Simulation summary

ordered W0.5Mo0.5Te2, 2D sheet, +1.2% in-plane biaxial strain | PBE+rVV10L | theoretical energy band gap 1.09 eV